DFT results

At the MACE-MPA-0 (machine-learned potential) level, MnCo4Pd4 (I4/mmm) (on the lattice of MnCo4Ni4) shows a bulk modulus K of 433 GPa.